Compound & Symmetry & System & Functional & Remark & Result \\
\hline
Sc4Fe3Pd & Cmmm & - & PET-OMat-S (machine-learned potential) & doubtful: it relaxed to a cell whose proportions differ from the given one's by over 8% & incompressibility 96 GPa \\
MnRu2Al3 & P4/mmm & on the lattice of MnFe2Al3 & PBEsol+DMFT & - & calculated electronic band gap 0.00 eV \\